First-principles data

compound	space group	case	method	remark	result
HfN7NbZr5	R3m	neutral hafnium antisite on the zirconium site (site 1 of 5), 42-atom cell	HSE	-	density of states within about 0.4 eV of the Fermi level 0.278 states/eV per atom
Ag2Cu3NiSn2	Pmm2	-	DFT-LDA	-	density of states within about 0.4 eV of the Fermi level 0.361 states/eV per atom
MoSi2-type Au2Al	I4/mmm	Cd substituting for Al, 1 in 16	r²SCAN	-	density of states within about 0.4 eV of the Fermi level 0.246 states/eV per atom
ordered Ge0.125Si0.875	R-3m	under +0.8% of biaxial strain in the (0001) plane ({111} on the underlying cubic axes)	GFN1-xTB (tight binding)	-	density of states within about 0.4 eV of the Fermi level 0.723 states/eV per atom
Sr4SbTe3	Pm-3m	-	HSE12s	-	density of states within about 0.4 eV of the Fermi level 0.506 states/eV per atom
CuGe2Ni3Si2Sr4	Fmm2	-	r²SCAN	-	density of states within about 0.4 eV of the Fermi level 0.622 states/eV per atom
F6K3Zn	I4/m	substitutional strontium impurity at the potassium site (8-fold site), 1 in 9	HSE	-	density of states within about 0.4 eV of the Fermi level 0.388 states/eV per atom
D024 Pt3Ti	P63/mmc	substitutional beryllium impurity at the platinum site (site 2 of 2), 1 in 24	HSE	-	density of states within about 0.4 eV of the Fermi level 0.311 states/eV per atom
ordered Sn0.25Ge0.75	R-3m	neutral tin antisite on the germanium site (site 3 of 3), 32-atom cell	SCAN+rVV10	-	density of states within about 0.4 eV of the Fermi level 0.077 states/eV per atom
Ag5Pd	Cmmm	substitutional gold impurity at the palladium site, 1 in 6	r²SCAN	doubtful	density of states within about 0.4 eV of the Fermi level 0.265 states/eV per atom
Co2Ga2Ge	P-3m1	substitutional thallium impurity at the gallium site, 1 in 12	r²SCAN+rVV10+SOC	-	density of states within about 0.4 eV of the Fermi level 0.633 states/eV per atom
Fe4HfPt	F-43m	neutral platinum antisite on the iron site, 24-atom cell	HSE	-	density of states within about 0.4 eV of the Fermi level 0.460 states/eV per atom; spin polarisation near the Fermi level -19.13 %; net spin moment of the cell 42.22 μB; largest spin moment on one atom 3.104 μB
AgTi2	I4/mmm	-	vdW-DF3-opt2	-	density of states within about 0.4 eV of the Fermi level 0.850 states/eV per atom
Cu4Ga3La2Sn	P-4m2	neutral copper antisite on the gallium site (4-fold site), 30-atom cell	HSE	-	density of states within about 0.4 eV of the Fermi level 0.434 states/eV per atom
PtPd2In	P4/mmm	-	LDA (VWN)	-	density of states within about 0.4 eV of the Fermi level 0.786 states/eV per atom
Ca2PdPtSn4	Amm2	-	DFT-LDA	-	density of states within about 0.4 eV of the Fermi level 0.356 states/eV per atom